DFT results

Within r2SCAN, rhombohedral Ga$_{3}$AlBAs$_{5}$ [R3m] is found to have a Hill-averaged shear modulus G$_{H}$ of 50.71 GPa, a Hill Young's modulus E$_{H}$ of 125.4 GPa, a single-crystal elastic constant C11 of 146.6 GPa, a single-crystal elastic constant C12 of 45.95 GPa and a single-crystal elastic constant C13 of 37.55 GPa.
Within PBEsol+SOC, tetragonal EuCo$_{4}$P$_{3}$ [P4/mmm] (lattice fixed to that of EuCu$_{4}$P$_{3}$) is found to have a DOS near E$_{F}$ (about ±0.2 eV) of 1.190 states/eV per atom, a largest atomic spin magnetic moment of 6.378 Bohr magnetons and a largest absolute orbital contribution to an atom's magnetic moment of 0.464 Bohr magnetons.
Within r2SCAN+rVV10, Ti2TaNbCo12 [P4/mmm] (+1.6% uniaxial strain along [100]) is found to have a calculated band gap E$_{g}$ of 0.00 eV.
Within PET-OMat-S (machine-learned potential), hexagonal KBaBi [P$\bar{6}$2m] is found to have a compression modulus of 19 GPa.
orthorhombic NaB$_{6}$C [Amm2] was studied in MACE-MPA-0 (machine-learned potential), where its volume per atom equals 8.0 A^3/atom.
Within N12, orthorhombic Cr$_{6}$FeCoB$_{4}$ [Amm2] (+0.8% isotropic strain within the (001) plane) is found to have a DOS near E$_{F}$ (about ±0.4 eV) of 0.824 states/eV per atom.
Within SOGGA11, orthorhombic Zr$_{4}$Ti$_{2}$WBi [Amm2] (remark: doubtful: it includes the strain energy of another functional's geometry) is found to have a formation energy from the elements of -0.06 eV per atom.
Within r2SCAN, cubic Ba$_{3}$IrO$_{6}$ [Fm$\bar{3}$m] is found to have a net spin moment of 0.30 μB/atom.
Within HSE06, tetragonal Ta$_{3}$Co$_{2}$Cu [P4/mmm] is found to have a calculated band gap E$_{g}$ of 0.00 eV.
hexagonal NbVCo$_{6}$ [P$\bar{6}$m2] was studied in HSE06 (remark: doubtful: it includes the strain energy of another functional's geometry), where its formation energy from the elements equals 0.39 eV per atom.
rhombohedral Mg$_{3}$HgZnSe$_{5}$ [R3m] (lattice fixed to that of Mg$_{3}$HgZnS$_{5}$) was studied in PBEsol, where its calculated lowest direct band-gap energy E$_{dir}$ equals 0.949 eV.
Within r2SCAN, Hg3MgS2Se2 [Cmm2] is found to have an electron effective mass of 0.06 mₑ.
Sr2PbH8 [C2/m] was studied in B3LYP, where its calculated lowest direct band-gap energy E$_{dir}$ equals 2.944 eV.
orthorhombic Ti$_{3}$Co$_{3}$RuAl [C222$_{1}$] was studied in LDA (remark: doubtful: the smearing may have much effect on the result), where its largest atomic spin magnetic moment equals 0.001 Bohr magnetons.
LiAuH2S2 [Pm] was studied in PBEsol, where its unit-cell edge length a equals 4.568 Å, its c lattice constant equals 4.808 Å, its theoretical density equals 4.787 g/cc, its average nearest-neighbor distance ⟨d$_{NN}$⟩ equals 1.716 Å, its angle between the a and c axes of the conventional cell equals 94.45 ° and its minimum first-shell distance around Li equals 2.464 Å.
tetragonal Pd$_{6}$BiTe$_{2}$ [I4mm] was studied in r2SCAN, where its DOS near E$_{F}$ (about ±0.2 eV) equals 0.517 states/eV per atom.